Computed values

| crystal | case | functional | remark | total net spin on arsenic atoms [electrons] | total net spin on gallium atoms [electrons] | total net spin on hydrogen atoms [electrons] |
|---|---|---|---|---|---|---|
| AsGa | H-vacancy pair (H_i–V_Ga), 0 charge state, spin-1, near-Cs symmetry | r2SCAN on HSE06 geometries | the ground state is unsure | 1.70 | 0.27 | 0.03 |